DFT results

| crystal | symmetry | method | result |
|---|---|---|---|
| AlIn3AsSb3 | Cm | r2SCAN | average distance between In and its 4 nearest neighbours 2.788 angstrom; average distance between Al and its 4 nearest neighbours 2.632 angstrom |
| monoclinic ordered KIn0.5Ga0.5S2 | Pc, no. 7 | r2SCAN | average distance between In and its 4 nearest neighbours 2.478 angstrom; average distance between Ga and its 4 nearest neighbours 2.292 angstrom |
| InGa3Se4Te4 | P1 | HSE06 | average distance between In and its 4 nearest neighbours 2.775 angstrom |
| InGa5Al4P6Sb4 | C2 | HSE06 | average distance between In and its 4 nearest neighbours 2.556 angstrom; average distance between Ga and its 4 nearest neighbours 2.491 angstrom |
| monoclinic ordered Al0.625In0.125Ga0.25Te0.25Se0.75 | Pm, no. 6 | rev-vdW-DF2 | average distance between In and its 4 nearest neighbours 2.762 angstrom; average distance between Al and its 4 nearest neighbours 2.533 angstrom |
| InGa3Al8As12 | Cm | r2SCAN | average distance between In and its 4 nearest neighbours 2.610 angstrom; average distance between Ga and its 4 nearest neighbours 2.465 angstrom |
| monoclinic ordered Al0.625In0.375Sb0.5As0.5 | Cm, no. 8 | HSE06 | average distance between In and its 4 nearest neighbours 2.721 angstrom |
| triclinic InGa3Al2AsSb5 | P1, no. 1 | HSE06 | average distance between In and its 4 nearest neighbours 2.790 angstrom |
| Hg2Al7InSb8Te2 | Pm | r2SCAN | average distance between In and its 4 nearest neighbours 2.804 angstrom; average distance between Al and its 4 nearest neighbours 2.687 angstrom |
| In2GaBP4 | Pmm2 | r2SCAN | average distance between In and its 4 nearest neighbours 2.509 angstrom |
| triclinic TlIn3ZrTe4 | P-1, no. 2 | r2SCAN | average distance between In and its 4 nearest neighbours 3.249 angstrom |